Calculations on C substituting for N in Y2SnN (P63/mmc) (1 in 8) with MS0 yield an average DOS within approximately ±0.4 eV of the Fermi level of 0.336 states/eV per atom.

Calculations on a Cd_Pd center in monoclinic Y3Ir2Pd (C2/m, monoclinic) (substitution level 1/4) with HSE06 hybrid DFT yield an average DOS within approximately ±0.4 eV of the Fermi level of 0.374 states/eV per atom.

With HSE03, we obtain for a neutral Xe interstitial in Sr2CaIr (Pnma) (32-atom cell) an average DOS within approximately ±0.4 eV of the Fermi level of 0.467 states/eV per atom.

With r2SCAN meta-GGA, we obtain for a neutral Au-on-Sb antisite in Pd2AuSnSb (P3m1) (30-atom cell) an average DOS within approximately ±0.4 eV of the Fermi level of 0.335 states/eV per atom.

With SOGGA, we obtain for tetragonal FeRh4ZnIn2 (P4/mmm, tetragonal) an average DOS within approximately ±0.4 eV of the Fermi level of 0.455 states/eV per atom, a spin polarization around the Fermi energy of -43.91 % and a highest spin magnetic moment among all atomic sites of 3.235 Bohr magnetons.

Calculations on a Cd_Pd center in rhombohedral Y4Pd2Ag (R-3m, rhombohedral) (substitution level 1/8) with r2SCAN+rVV10 yield an average DOS within approximately ±0.4 eV of the Fermi level of 0.750 states/eV per atom.

With r2SCAN meta-GGA, we obtain for a neutral Va_Al center in hexagonal ordered ZrPtGa0.5Al0.5 (P-6m2, hexagonal) (36-site supercell) an average DOS within approximately ±0.4 eV of the Fermi level of 0.636 states/eV per atom.

Calculations on a neutral Va_In center in trigonal AuInSb (P3m1, trigonal) (27-site supercell) with mBEEF yield an average DOS within approximately ±0.4 eV of the Fermi level of 0.490 states/eV per atom.

Calculations on a neutral Va_Ti center (site 1 of 4) in monoclinic ZrNbTi6Si8 (P2/m, monoclinic) (32-site supercell) with BEEF-vdW yield an average DOS within approximately ±0.4 eV of the Fermi level of 0.650 states/eV per atom.

Calculations on a Sn_Al center (3-fold site) in hexagonal Ba2Al (P-62m, hexagonal) (Sn doping level: 11.1%) with MS-B86bl yield an average DOS within approximately ±0.4 eV of the Fermi level of 1.107 states/eV per atom.

Calculations on tetragonal ZrCr2Al4 (I4/mmm, tetragonal) with MS2 (remark: doubtful: the cells may differ in a second way, such as a distortion that only some of them made, so their differences needn't come from the stated change) yield an average DOS within approximately ±0.4 eV of the Fermi level of 0.681 states/eV per atom.

Calculations on HfAs (Cmcm) with DFT (PBEsol) yield an average DOS within approximately ±0.4 eV of the Fermi level of 0.467 states/eV per atom.

With DFT (PBEsol), we obtain for a neutral Va_Sc center in tetragonal Sc2NiIn8 (P4/mmm, tetragonal) (33-site supercell) an average DOS within approximately ±0.4 eV of the Fermi level of 0.411 states/eV per atom.

Calculations on a neutral Va_Ca center in tetragonal ordered CaZn2Ge0.5Si1.5 (P-4m2, tetragonal) (30-site supercell) with r2SCAN meta-GGA yield an average DOS within approximately ±0.4 eV of the Fermi level of 0.218 states/eV per atom.

With HSE06 hybrid DFT, we obtain for a neutral Va_Ni center (next to 6 Al and 4 Ni) in orthorhombic CaNi5Al7 (Imm2, orthorhombic) (26-site supercell) an average DOS within approximately ±0.4 eV of the Fermi level of 0.346 states/eV per atom.

Calculations on a neutral Ta vacancy in TiTaMo2 (P4/mmm) (32-atom cell) with r2SCAN meta-GGA yield an average DOS within approximately ±0.4 eV of the Fermi level of 0.987 states/eV per atom.